Computed values

Within r2SCAN, Mg diffusion along the Σ13 (320)[001] symmetric tilt grain boundary in fcc Cu (remark: this method missed its lab check) is found to have a migration barrier of the pair of substitutional Mg and a vacancy on Cu sites (along [001]) of 1.27 eV, a migration barrier of the pair of substitutional Mg and a vacancy on Cu sites (along [2-30]) of 1.57 eV, a migration barrier of the Mg interstitial or interstitialcy (along [001]) of 1.36 eV and a migration barrier of the Mg interstitial or interstitialcy (along [2-30]) of 2.06 eV.